DFT results

1. ordered Cs₀.₂₅Rb₀.₇₅O (space group C2): PBEsol mean separation ⟨d⟩ between cesium and its 6 closest neighbors 2.906 Å, mean separation ⟨d⟩ between rubidium and its 6 closest neighbors 2.843 Å